Formula; Case; Theory; Remark; Electron barrier Φ_e at the interface with negative bound polarization charge [eV]; n-type Schottky barrier with polarisation pointing towards the interface [eV]; Schottky barrier for holes Φ_Bp (P away from the contact) [eV]; Hole barrier Φ_h at the interface with positive bound polarization charge [eV]
wurtzite-type Al0.86Sc0.14N(0001) capacitor with N-terminated NbN(111) electrodes at zero bias; single-domain film of 8 cation layers, zigzag-chain ordering of the minority cation, NaCl-type NbN coherently strained to the film; TASK on r2SCAN+rVV10 geometries; "the same calculation in HSE06 missed its lab check; an electrode reconstructed; an interface reacted"; 3.58; 3.00; 0.70; 1.28
a shorted capacitor of polar (Pca21) Hf0.5Zr0.5O2 (111) between Ru(0001) electrodes; 6 cation planes thick, ordered alloy, hcp Ru strained to fit the film, abrupt single-domain model, polarization counted from cubic fluorite, with Hf in place of all the outermost cations at its top interface, polarized away from the top interface; PBEsol on r2SCAN+rVV10 geometries; the same calculation in HSE06 missed its lab check; 1.49; 1.75; 2.53; 2.27
a shorted capacitor of tetragonal (P4mm) PbZr0.5Ti0.5O3 (001) between Ni-ended NiAl(001) electrodes; 17 cation planes thick, ending in PbO, ordered alloy, CsCl-type NiAl strained to fit the film, abrupt single-domain model; RPBE on r2SCAN+rVV10 geometries; the same calculation in HSE06 missed its lab check; 1.32; 0.62; 1.17; 1.88
a shorted capacitor of tetragonal (P4mm) KNbO3 (001) between TiN(001) electrodes; 16 cation planes thick, ending in NbO2 below and KO above, rock-salt TiN strained to fit the film, started as one domain, polarized toward the top interface, polarity named as it started; LDA on r2SCAN+rVV10 geometries; "the same calculation in HSE06 missed its lab check; the electrode is strained by up to 6.0%; the film split into two opposed domains, so its polarization and field are only means; carriers spilled into the film in r2SCAN+rVV10, so barriers and fields reflect a pinned band edge, not the interface; rough, as the potential in the film isn't linear"; -0.34; -0.66; 1.81; 2.12
wurtzite-type Zn0.67Mg0.33O(0001) capacitor with Si-terminated NiSi2(111) electrodes at zero bias; 8 cation monolayers, zigzag cation ordering, C1 (fluorite) NiSi2 electrodes strained to the film's in-plane lattice, abrupt single-domain; RPBE on r2SCAN+rVV10 geometries; "the same calculation in HSE06 missed its lab check; carriers spilled into the film in r2SCAN+rVV10, so barriers and fields reflect a pinned band edge, not the interface"; -0.30; -0.32; 2.14; 2.17
wurtzite-phase Al0.67Sc0.33N(0001) layer between two tungsten (110) contacts held at the same potential; 8 cation planes thick, ordered alloy with zigzag chains of the rarer cation, bcc W strained to fit the film, abrupt single-domain model, with 1 N added for each outermost cation at its top interface, polarized away from the top interface; HSE06 band edges on the r2SCAN+rVV10 line-up; "this method missed its lab check; an electrode reconstructed"; 2.74; 1.67; 1.18; 2.25
short-circuited Mo(110)/Hf0.5Zr0.5O2(001)/Mo(110) capacitor with a polar Pca2_1 film; 8 cation planes thick, ordered alloy, bcc Mo strained to fit the film, abrupt single-domain model, polarization counted from cubic fluorite, with Zn in place of all the outermost cations and 1 O removed for each outermost cation at its top interface, polarized away from the top interface; RPBE on r2SCAN+rVV10 geometries; the same calculation in HSE06 missed its lab check; 2.18; 1.20; 2.00; 2.98
wurtzite-phase Al0.67Sc0.33N(0001) layer between two molybdenum (110) contacts held at the same potential; 8 cation planes thick, ordered alloy with zigzag chains of the rarer cation, bcc Mo strained to fit the film, abrupt single-domain model, with Hf in place of all the outermost cations at its top interface, polarized toward the top interface; HSE06 band edges on the r2SCAN+rVV10 line-up; this method missed its lab check; 1.22; 1.37; 2.92; 2.77